Calculated properties

When Si3As4 (space group P-43m) is calculated with r2SCAN, the maximum phonon wavenumber is 436 cm^-1, the maximum ωLO(Γ) is 436 cm^-1, the average phonon frequency ⟨ω⟩ is 233 cm^-1, the TD derived from the average phonon frequency is 448 K, the largest gap in the vibrational density of states (VDOS) is 95 cm^-1 and the vibrational energy at 0 K is 43.4 meV/atom.